Simulation summary

Formula  Symmetry  Functional  Theoretical energy gap [eV]
Fe2V4O13  P-4  r2SCAN+U  2.84